DFT results

Task: estimate the r2SCAN+rVV10 result for Si27.2Al10O49.6N13.2 glass (remark: a learned potential made the glass).
Answer: harmonic phonon specific heat at 100 K 0.233 J/(g K), harmonic phonon specific heat at 150 K 0.389 J/(g K), harmonic phonon specific heat at 200 K 0.525 J/(g K), harmonic phonon specific heat at 250 K 0.640 J/(g K), harmonic phonon specific heat at 300 K 0.737 J/(g K) and harmonic phonon specific heat at 400 K 0.881 J/(g K)

Task: estimate the r2SCAN+rVV10 result for amorphous Zn65Ge25W10 oxide (remark: a learned potential made the glass).
Answer: harmonic phonon specific heat at 500 K 0.532 J/(g K) and harmonic phonon specific heat at 600 K 0.550 J/(g K)

Task: estimate the r²SCAN result for copper-titanium-nickel-nitrogen glass (63 at.% Cu, 14 at.% Ti, 7 at.% Ni and 16 at.% N) (remark: a learned potential made the glass; the alloy has partly unmixed; some cells are partly ordered; this method failed its lab check).
Answer: total thermal conductivity at 300 K 6.47 W/mK, κe at 300 K 5.74 W/mK and phonon contribution to the thermal conductivity at 300 K 0.73 W/mK

Q: What does r²SCAN give for amorphous Zr62Cu38 (remark: a learned potential made the glass; this method failed its lab check)?
A: The total thermal conductivity λ at T = 100 K is 2.02 W/mK, the total thermal conductivity λ at T = 150 K is 2.84 W/mK, the total thermal conductivity λ at T = 200 K is 3.62 W/mK, the total thermal conductivity λ at T = 250 K is 4.39 W/mK, the total thermal conductivity λ at T = 400 K is 6.70 W/mK and the total thermal conductivity λ at T = 500 K is 8.26 W/mK.

Q: What does r2SCAN+rVV10 give for SiN:H glass (66.6 at.% Si, 33.2 at.% N and 0.2 at.% H, mass density 2.9 g cm⁻³) (remark: a learned potential made the glass; this method failed its lab check; its conductivities tend to be low)?
A: The Allen-Feldman thermal conductivity at 600 K is 1.10 W/mK.

Q: What does r²SCAN give for Ti20.9Sc9.1Si4.9O65.2 glass (remark: a learned potential made the glass)?
A: The zero-frequency dielectric constant is 19.541.

Q: What does r2SCAN+rVV10 give for La31.7Zr6.9O61.4 glass (remark: a learned potential made the glass)?
A: The ion-clamped dielectric constant is 4.40 and the zero-frequency dielectric constant is 29.8.

Task: estimate the r²SCAN result for Si32.4Mg7.1O37.5N23 glass (remark: a learned potential made the glass).
Answer: formation energy -2.106 eV per atom

Q: What does r2SCAN+rVV10 give for germanium-tellurium-selenium glass (39 at.% Ge, 21 at.% Te and 40 at.% Se) (remark: a learned potential made the glass)?
A: The harmonic phonon specific heat at 500 K is 0.283 J/(g K) and the harmonic phonon specific heat at 600 K is 0.284 J/(g K).

Task: estimate the r2SCAN+rVV10 result for Zr30.9La5.5O50.9N12.7 glass (remark: a learned potential made the glass; this method failed its lab check; its conductivities tend to be low).
Answer: Allen-Feldman thermal conductivity at 100 K 0.456 W/mK, Allen-Feldman thermal conductivity at 150 K 0.640 W/mK, Allen-Feldman thermal conductivity at 200 K 0.769 W/mK, Allen-Feldman thermal conductivity at 250 K 0.857 W/mK, Allen-Feldman thermal conductivity at 400 K 0.993 W/mK and Allen-Feldman thermal conductivity at 500 K 1.03 W/mK

Task: estimate the r2SCAN+rVV10 result for La36.2Hf3.1O60.6 glass (remark: a learned potential made the glass; this method failed its lab check; its conductivities tend to be low).
Answer: Allen-Feldman thermal conductivity at 100 K 0.448 W/mK, Allen-Feldman thermal conductivity at 150 K 0.576 W/mK, Allen-Feldman thermal conductivity at 200 K 0.655 W/mK, Allen-Feldman thermal conductivity at 250 K 0.705 W/mK, Allen-Feldman thermal conductivity at 400 K 0.773 W/mK and Allen-Feldman thermal conductivity at 500 K 0.792 W/mK

Q: What does r2SCAN+rVV10 give for Zr17.2Ti13.8Ba3.4O65.5 glass (remark: a learned potential made the glass; this method failed its lab check; its conductivities tend to be low)?
A: The Allen-Feldman thermal conductivity at 600 K is 1.10 W/mK.